Compound & Symmetry & Theory & Result \\
\hline
NbIr4Zn3 & P4/mmm & r2SCAN & ε_2^inter(3 eV) 25; ε_2^inter(5 eV) 11 \\
CaAg & Pm-3m & r2SCAN & ε_2^inter(0.5 eV) 1.0; ε_2^inter(0.75 eV) 1.7; ε_2^inter(1 eV) 2.9; ε_2^inter(1.25 eV) 4.6; ε_2^inter(1.5 eV) 6.8; ε_2^inter(2 eV) 7.5 \\
Mg4NiBi & Immm & r2SCAN & ε_2^inter(0.5 eV) 34; ε_2^inter(0.75 eV) 37; ε_2^inter(1 eV) 36; ε_2^inter(1.25 eV) 30; ε_2^inter(1.5 eV) 31; ε_2^inter(2 eV) 26 \\
RuNi3La2Si4 & P-4m2 & r2SCAN & ε_2^inter(3 eV) 11; ε_2^inter(5 eV) 9.6 \\
IrNi2W & I-4m2 & r2SCAN & ε_2^inter(3 eV) 33; ε_2^inter(5 eV) 9.4 \\
Sn3IrRh2La3 & P-62m & r2SCAN & ε_2^inter(0.5 eV) 42; ε_2^inter(0.75 eV) 22; ε_2^inter(1 eV) 17; ε_2^inter(1.25 eV) 16; ε_2^inter(1.5 eV) 17; ε_2^inter(2 eV) 17 \\
IrRu4Y2B4 & Fmmm & r2SCAN & ε_2^inter(3 eV) 13; ε_2^inter(5 eV) 8.6 \\
Ni7MgSb2 & I4/mmm & r2SCAN & ε_2^inter(0.5 eV) 65; ε_2^inter(0.75 eV) 64; ε_2^inter(1 eV) 52; ε_2^inter(1.25 eV) 43; ε_2^inter(1.5 eV) 35; ε_2^inter(2 eV) 17 \\
LuMo6S8 & R-3 & r2SCAN & ε_2^inter(3 eV) 14; ε_2^inter(5 eV) 13 \\
Al8Fe4Tb & I4/mmm & r2SCAN & ε_2^inter(3 eV) 16; ε_2^inter(5 eV) 12 \\
Bi2YSr & R-3m & r2SCAN+rVV10 & ε_2^inter(3 eV) 4.9; ε_2^inter(5 eV) 9.2 \\
Sc6GeSe5 & C2/m & r2SCAN & ε_2^inter(3 eV) 6.5; ε_2^inter(5 eV) 7.9 \\